{"formula": "m-O2Zr", "case": "complex formed by chlorine incorporated on the oxygen sublattice and tantalum incorporated on the zirconium sublattice (ClO–TaZr), charge -2, on the O site with 3 Zr at 2.05 to 2.16 Å, atom: Ta with 5 O at 2.02 to 2.22 Å, 1 Cl at 2.46 Å and 1 Zr at 2.71 Å, part of the defect", "xc": "PBEsol ΔSCF on r²SCAN geometries", "remark": "such values missed their lab check, which had only other elements; the frozen core may make Ta's shifts 10 to 20% too large", "Ta 4f BE shift referenced to the tantalum-on-zirconium defect with charge +1 [eV]": -3.82}